Calculated properties

| compound | method | shortest distance to an Pd atom at the transition state of the lowest-barrier hop [Å] | height h at the TS of the most favorable hop, above the top atom of the clean surface [Å] | q_Bader(TS), lowest-barrier hop [e] | adatom local spin magnetic moment, magnitude, by Hirshfeld analysis at the saddle of the minimum-barrier hop [μ_B] |
|---|---|---|---|---|---|
| rhodium adatom on palladium (100) | DFT (PBEsol) | 2.38 | 1.72 | 0.11 | 1.18 |